First-principles data

Within HSE06-D3(BJ)//r²SCAN+rVV10 with a CCSD(T) cluster correction, the etch step (*Si)2(*SiCl)SiCl + MeOH(g) → (*Si)2(*SiCl)Si(OCH3) + HCl(g) (MeOH replacing Cl) on chlorine-passivated Si(100)-2×1 surface with one chlorine atom on each dimer atom (1.18 nm² slab model) (remark: not checked against measurements) is found to have an adsorption energy of the pre-reaction complex (negative if exothermic) of -0.17 eV, a reaction energy from separated reactants to separated products of 0.03 eV, an energy of the adsorbed products relative to the separated reactants of 0.12 eV and a desorption energy of the gas-phase product of -0.09 eV.